Computed values

Ge1 Mo1 Si1 Zr1 in P4/mmm was studied in BLYP (remark: doubtful: it includes the strain energy of another functional's geometry), where its formation energy equals -0.03 eV per atom.